Computed values

Crystal; Case; Method; Remark; Intensity-weighted centroid of the harmonic frequencies [1/cm]
amorphous SiO2 with 4.1 OH/nm²; "band of the Si-O stretch of OH bonded to Hf and Si (mixed with the torsion of OH bonded to Si; 2 modes per cell) at the reacting site before the step O-H* + O-Hf(OH)3* → (O)2Hf(OH)2* + H2O (earlier: HfCl4 binds at O-H and loses Cl as HCl, then H2O replaces the grafted group's Cl with OH, releasing HCl (three times)), in-plane cell area of 1.5 nm²"; PBEsol; "such values missed their lab check in r2SCAN+rVV10; one small patch, and a learned potential made the glass"; 921